Computed values

Cr1 S5 Se1 Ta2 (space group #8), Bi replacing Se, 1 in 4
functional: rVV10
remark: doubtful: the cell isn't fully relaxed
DOS near EF (about ±0.4 eV): 0.456 states/eV per atom
spin polarisation of the electronic states near the Fermi level: -40.23 %
total spin moment per cell: 6.938 μ_B
largest local spin magnetic moment μ_spin: 2.087 μ_B